DFT results

Formula; System; Functional; Remark; Segregation energy from the same defect in bulk RuAl (negative if bound) [eV]
Σ5 (210)[001] symmetric tilt grain-boundary diffusion of interstitial N in CsCl-type RuAl; -; r²SCAN; not checked against measurements; -0.13
diffusion of the interstitial O along the coincidence interface of RuAl(110) with N-terminated TiN(111); 13:21 heterointerface supercell, azimuthal angle 11.3°, misfit strain of 1.7% and -1.2% accommodated in TiN; r²SCAN; "this method missed its lab check; an idealized interface; metastable, as the host can rebuild around the defect"; -0.61